First-principles data

Task: estimate the r2SCAN+U+rVV10 result for RbNaNi2Cl8 (R-3).
Answer: ΔEf -1.10 eV/atom

Q: What does r²SCAN give for Sr2CoSbN (P4/mmm)?
A: The ΔEf is -0.77 eV/atom.

Q: What does r²SCAN give for LaPdAuSn (P63mc)?
A: The ΔEf is -0.80 eV/atom.

Q: What does r2SCAN+U give for Fe6OF11 (#38)?
A: The ΔEf is -2.45 eV/atom.

Q: What does r2SCAN+rVV10 give for RuBrCl6 (#15)?
A: The ΔEf is -0.52 eV/atom.

Q: What does r2SCAN+rVV10 give for C32H26CrN6S8 (#2)?
A: The ΔEf is -0.01 eV/atom.

Task: estimate the r²SCAN result for Ru4O3F9 (#1).
Answer: ΔEf -1.72 eV/atom

Q: What does r²SCAN give for SrAgAuIn intermetallic (#160)?
A: The ΔEf is -0.48 eV/atom.

Q: What does r2SCAN+rVV10 give for lead indium neptunium bromide (Pb2InNpBr8) (#10)?
A: The ΔEf is -1.22 eV/atom.

Q: What does r²SCAN give for LaTcO4Br (#12)?
A: The ΔEf is -2.25 eV/atom.

Q: What does r²SCAN give for La2ScMg5 (I4/mmm)?
A: The ΔEf is -0.06 eV/atom.

Task: estimate the r²SCAN result for lithium samarium tungsten oxide (LiSmW2O8) (#2).
Answer: ΔEf -2.74 eV/atom